Computed values

When the reaction Si-CH3 + HF → Si-F + CH4 of one molecule with one Si-CH3 bond in porous OSG (SiCOH) with CH3/Si = 2/3 (Si27C18O45H54 cell) (at one 1.84 Å bond picked for a low transition state, with the attacked Si bonded to O at 1.62, O at 1.62, O at 1.63 and C at 1.84 Å, and the leaving C to H at 1.09, H at 1.09, H at 1.10 and Si at 1.84 Å at angles of 110°, 111° and 111° to the bond) is calculated with r2SCAN+rVV10 (remark: this method missed its lab check on reaction energies; the glass is a bond-switching model), the reaction free energy ΔG (T = 25 °C, p = 1 bar for each gas, byproduct desorbed into the gas) is -1.57 eV, the reaction free energy ΔG (T = 400 °C, p = 1 bar for each gas, byproduct desorbed into the gas) is -1.53 eV and the reaction free energy ΔG (T = 900 °C, p = 1 bar for each gas, byproduct desorbed into the gas) is -1.43 eV.
When the reaction Si-F + NH3 → Si-NH2 + HF of one molecule with one Si-F bond in F-doped silicon oxide (SiOF) with 7 at.% F (amorphous Si36F8O68 model) (at one 1.58 Å bond picked as typical, with the attacked Si bonded to F at 1.58, O at 1.61, O at 1.61 and O at 1.61 Å, and the leaving F to 1 Si) is calculated with r2SCAN+rVV10 (remark: this method missed its lab check on reaction energies; the glass is a bond-switching model), the reaction free energy ΔG (T = 25 °C, p = 1 bar for each gas, byproduct desorbed into the gas) is 0.73 eV, the reaction free energy ΔG (T = 400 °C, p = 1 bar for each gas, byproduct desorbed into the gas) is 0.71 eV and the reaction free energy ΔG (T = 900 °C, p = 1 bar for each gas, byproduct desorbed into the gas) is 0.65 eV.
When the reaction B-N + H2 → B-H + H-N of one molecule with one B-N bond in amorphous SiBCN with 8 at.% H (Si28B24N54C8H10 model) (at one 1.55 Å bond picked for a low transition state, with the attacked B bonded to 3 N, and the leaving N to 2 B and 1 Si at angles of 105° and 118° to the bond) is calculated with r2SCAN+rVV10 (remark: this method missed its lab check on reaction energies; the glass is a bond-switching model; this glass's gap and easiest reactions may be those of defects), the Δ_rG at 25 °C and gas partial pressures of 1 bar each is -0.56 eV, the Δ_rG at 400 °C and gas partial pressures of 1 bar each is -0.05 eV and the Δ_rG at 900 °C and gas partial pressures of 1 bar each is 0.66 eV.
We ran r2SCAN+rVV10 on the reaction Hf-O + CH3OH → Hf-OCH3 + H-O of one molecule with one Hf-O bond in HfO2 in the amorphous state (at one 2.12 Å bond picked as typical, with the attacked Hf bonded to 6 O, and the leaving O to 4 Hf at angles of 89°, 102° and 137° to the bond) (remark: this method missed its lab check on reaction energies; a learned potential made the glass; other bonds change too; the search is unsure in glasses with a metal; the molecule falls apart with no barrier) and found that its Δ_rG at 25 °C and gas partial pressures of 1 bar each is 4.15 eV, its Δ_rG at 400 °C and gas partial pressures of 1 bar each is 4.97 eV and its Δ_rG at 900 °C and gas partial pressures of 1 bar each is 6.05 eV.
When the reaction Al-O + H2O → Al-OH + H-O of one molecule with one Al-O bond in amorphous MgAl2O4 (at one 1.78 Å bond picked as typical, with the attacked Al bonded to 4 O, and the leaving O to 3 Al at angles of 112° and 117° to the bond) is calculated with r2SCAN+rVV10 (remark: this method missed its lab check on reaction energies; a learned potential made the glass; other bonds change too; the search is unsure in glasses with a metal; the attacked bond doesn't fully break), the Δ_rG at 25 °C and gas partial pressures of 1 bar each is 1.37 eV, the Δ_rG at 400 °C and gas partial pressures of 1 bar each is 2.03 eV and the Δ_rG at 900 °C and gas partial pressures of 1 bar each is 2.88 eV.
When the reaction Ta-O + HF → Ta-F + H-O of one molecule with one Ta-O bond in amorphous Ta2O5 (at one 1.84 Å bond picked as typical, with the attacked Ta bonded to 6 O, and the leaving O to 2 Ta at an angle of 145° to the bond) is calculated with r2SCAN+rVV10 (remark: this method missed its lab check on reaction energies; a learned potential made the glass; other bonds change too; the search is unsure in glasses with a metal; the attacked bond doesn't fully break), the Δ_rG at 25 °C and gas partial pressures of 1 bar each is 0.49 eV, the Δ_rG at 400 °C and gas partial pressures of 1 bar each is 1.12 eV and the Δ_rG at 900 °C and gas partial pressures of 1 bar each is 1.92 eV.
We ran r2SCAN+rVV10 on the reaction Si-N + H2O → Si-OH + H-N of one molecule with one Si-N bond in hydrogenated amorphous silicon carbonitride (SiCN:H) with 21% H (modelled as Si46N32C26H28) (at one 1.79 Å bond picked as typical, with the attacked Si bonded to 4 N, and the leaving N to 3 Si at angles of 115° and 124° to the bond) (remark: this method missed its lab check on reaction energies; the glass is a bond-switching model; this glass's gap and easiest reactions may be those of defects) and found that its Δ_rG at 25 °C and gas partial pressures of 1 bar each is 1.99 eV, its Δ_rG at 400 °C and gas partial pressures of 1 bar each is 2.65 eV and its Δ_rG at 900 °C and gas partial pressures of 1 bar each is 3.52 eV.
When the reaction Si-C + H2 → Si-H + H-C of one molecule with one Si-C bond in hydrogenated a-SiC containing 42 atom % H (Si40C44H60 supercell) (at one 1.94 Å bond picked for a low transition state, with the attacked Si bonded to 3 C and 1 Si, and the leaving C to 1 H and 3 Si at angles of 105°, 111° and 112° to the bond) is calculated with r2SCAN+rVV10 (remark: this method missed its lab check on reaction energies; the glass is a bond-switching model), the Δ_rG at 25 °C and gas partial pressures of 1 bar each is 0.43 eV, the Δ_rG at 400 °C and gas partial pressures of 1 bar each is 0.94 eV and the Δ_rG at 900 °C and gas partial pressures of 1 bar each is 1.64 eV.
We ran r2SCAN+rVV10 on the reaction Si-H + H2 → Si-H + H2 of one molecule with one Si-H bond in hydrogenated amorphous SiCN with 39 atomic percent hydrogen (simulated as Si36N22C28H54) (at one 1.49 Å bond picked for a low transition state, with the attacked Si bonded to 1 H, 2 N and 1 C, and the leaving H to 1 Si) (remark: this method missed its lab check on reaction energies; the glass is a bond-switching model; an exchange, so it measures only a rearrangement of the glass) and found that its reaction free energy ΔG (T = 25 °C, p = 1 bar for each gas, byproduct desorbed into the gas) is 0.00 eV, its reaction free energy ΔG (T = 400 °C, p = 1 bar for each gas, byproduct desorbed into the gas) is 0.00 eV and its reaction free energy ΔG (T = 900 °C, p = 1 bar for each gas, byproduct desorbed into the gas) is 0.00 eV.
We ran r2SCAN+rVV10 on the reaction Si-N + H2O → Si-OH + H-N of one molecule with one Si-N bond in amorphous SiOCN with 11 at.% H (Si40O40N18C10H14 model) (at one 1.76 Å bond picked as typical, with the attacked Si bonded to 2 O and 2 N, and the leaving N to 3 Si at angles of 119° and 124° to the bond) (remark: this method missed its lab check on reaction energies; the glass is a bond-switching model; includes a lasting rearrangement of the glass) and found that its Δ_rG at 25 °C and gas partial pressures of 1 bar each is 0.90 eV, its Δ_rG at 400 °C and gas partial pressures of 1 bar each is 1.55 eV and its Δ_rG at 900 °C and gas partial pressures of 1 bar each is 2.38 eV.
We ran r2SCAN+rVV10 on the reaction Si-O + NH3 → Si-NH2 + H-O of one molecule with one Si-O bond in Al2SiO5 in the amorphous state (at one 1.66 Å bond picked as typical, with the attacked Si bonded to 4 O, and the leaving O to 1 Si and 2 Al at angles of 106° and 116° to the bond) (remark: this method missed its lab check on reaction energies; a learned potential made the glass; other bonds change too; the search is unsure in glasses with a metal; the attacked bond doesn't fully break) and found that its Δ_rG at 25 °C and gas partial pressures of 1 bar each is 1.83 eV, its Δ_rG at 400 °C and gas partial pressures of 1 bar each is 2.48 eV and its Δ_rG at 900 °C and gas partial pressures of 1 bar each is 3.30 eV.
We ran r2SCAN+rVV10 on the reaction Sc-O + H2O → Sc-OH + H-O of one molecule with one Sc-O bond in amorphous Sc2O3 (at one 2.31 Å bond picked as typical, with the attacked Sc bonded to 7 O, and the leaving O to 4 Sc at angles of 90°, 100° and 132° to the bond) (remark: this method missed its lab check on reaction energies; a learned potential made the glass; other bonds change too; the search is unsure in glasses with a metal) and found that its Δ_rG at 25 °C and gas partial pressures of 1 bar each is 1.79 eV, its Δ_rG at 400 °C and gas partial pressures of 1 bar each is 2.47 eV and its Δ_rG at 900 °C and gas partial pressures of 1 bar each is 3.34 eV.
We ran r2SCAN+rVV10 on the reaction Si-O + H2O → Si-OH + H-O of one molecule with one Si-O bond in OSG (SiCOH) with a Si-CH2-Si to Si-O-Si ratio of 1:3 (Si32C16O48H32 cell) (at one 1.62 Å bond picked for a low product, with the attacked Si bonded to 4 O, and the leaving O to 2 Si at an angle of 162° to the bond) (remark: this method missed its lab check on reaction energies; the glass is a bond-switching model) and found that its Δ_rG at 25 °C and gas partial pressures of 1 bar each is 0.12 eV, its Δ_rG at 400 °C and gas partial pressures of 1 bar each is 0.74 eV and its Δ_rG at 900 °C and gas partial pressures of 1 bar each is 1.53 eV.
We ran r2SCAN+rVV10 on the reaction Si-O + HF → Si-F + H-O of one molecule with one Si-O bond in SiO2 in the amorphous state (at one 1.65 Å bond picked for a low product, with the attacked Si bonded to 4 O, and the leaving O to 2 Si at an angle of 157° to the bond) (remark: this method missed its lab check on reaction energies; a learned potential made the glass) and found that its Δ_rG at 25 °C and gas partial pressures of 1 bar each is -0.68 eV, its Δ_rG at 400 °C and gas partial pressures of 1 bar each is -0.12 eV and its Δ_rG at 900 °C and gas partial pressures of 1 bar each is 0.60 eV.
We ran r2SCAN+rVV10 on the reaction Al-O + NH3 → Al-NH2 + H-O of one molecule with one Al-O bond in Zr2Al2O7 in the amorphous state (at one 1.83 Å bond picked for a low transition state, with the attacked Al bonded to 5 O, and the leaving O to 2 Al and 1 Zr at angles of 111° and 127° to the bond) (remark: this method missed its lab check on reaction energies; a learned potential made the glass; other bonds change too; the search is unsure in glasses with a metal; the attacked bond doesn't fully break) and found that its Δ_rG at 25 °C and gas partial pressures of 1 bar each is 1.05 eV, its Δ_rG at 400 °C and gas partial pressures of 1 bar each is 1.70 eV and its Δ_rG at 900 °C and gas partial pressures of 1 bar each is 2.53 eV.
When the reaction Si-O + H2O → Si-OH + H-O of one molecule with one Si-O bond in Si22C22O33H66 supercell representing low-k OSG (SiCOH) with one terminal methyl per Si (at one 1.63 Å bond picked as typical, with the attacked Si bonded to 3 O and 1 C, and the leaving O to 2 Si at an angle of 148° to the bond) is calculated with r2SCAN+rVV10 (remark: this method missed its lab check on reaction energies; the glass is a bond-switching model), the Δ_rG at 25 °C and gas partial pressures of 1 bar each is 0.59 eV, the Δ_rG at 400 °C and gas partial pressures of 1 bar each is 1.18 eV and the Δ_rG at 900 °C and gas partial pressures of 1 bar each is 1.92 eV.